With r²SCAN on r²SCAN+rVV10 geometries, we obtain for reacted PCl3 (split into Cl2P (on Ge) and Cl (on Ge)) on bare Ge(100), with buckled dimers (p(2×2)) (coverage 0.78 per nm²) (remark: other products may be lower) a vacuum level with the adsorbate relative to that of the adsorbate-free surface of 0.33 eV.
With r²SCAN on r²SCAN+rVV10 geometries, we obtain for the adsorbed product of the step NH3 → NH2* + H* (NH3 dissociates at a bond to H) on bare TiO2 rutile (110) surface (θ = 0.87 nm⁻²) (remark: the product may have lower forms) a vacuum level with the adsorbate relative to that of the adsorbate-free surface of -0.60 eV.
Calculations on intact adsorbed SiMe2(NMe2)2 on bare MgO(100) (coverage 0.71 per nm²) with r²SCAN on r²SCAN+rVV10 geometries yield a vacuum level with the adsorbate relative to that of the adsorbate-free surface of -0.65 eV.
Calculations on intact adsorbed SiCl2 on TMS-functionalized α-cristobalite SiO2(101) with 2.4 O-TMS and 2.4 OH per nm² (θ = 0.61 nm⁻²) with r²SCAN on r²SCAN+rVV10 geometries (remark: one of several forms of this termination; at best metastable, as a reacted form is lower) yield a vacuum level with the adsorbate relative to that of the adsorbate-free surface of 0.45 eV.
Calculations on intact adsorbed H2O2 on hydroxylated monoclinic HfO2(001), with 7.6 bridging OH per nm² (coverage 0.95 per nm²) with r²SCAN on r²SCAN+rVV10 geometries yield a vacuum level with the adsorbate relative to that of the adsorbate-free surface of -0.17 eV.
Calculations on reacted HCOOH (split into CHO2 (on La) and H (on O)) on bare hexagonal La2O3(0001) (coverage 0.83 per nm²) with r²SCAN on r²SCAN+rVV10 geometries (remark: other products may be lower) yield a vacuum level with the adsorbate relative to that of the adsorbate-free surface of 0.02 eV.
With r²SCAN on r²SCAN+rVV10 geometries, we obtain for intact adsorbed SiF4 on OH-terminated m-ZrO2(-111) (4.5 bridging OH nm⁻²) (θ = 0.75 nm⁻²) (remark: a bond of the surface opens) a vacuum level with the adsorbate relative to that of the adsorbate-free surface of 0.85 eV.
Calculations on intact adsorbed SiMe3(NMe2) on hydroxylated alpha-phase Al2O3 (0001) with 15.3 × 10¹⁴ bridging OH groups per cm² (θ = 0.73 nm⁻²) with r²SCAN on r²SCAN+rVV10 geometries yield a vacuum level with the adsorbate relative to that of the adsorbate-free surface of -0.12 eV.